First-principles data

[LAK] F_i in an m-HfO₂(010) stack between TiN(001) electrodes with 7.5 O/nm² in excess, distance to the outermost electrode plane 0.6 Å, interface 1, sheet density 9.4×10¹³ cm⁻² (remark: one site in one model): Bader electrons gained by the electrode from the defect = -0.92, Bader effective charge of the F atom (negative = electrons gained) = -0.81 e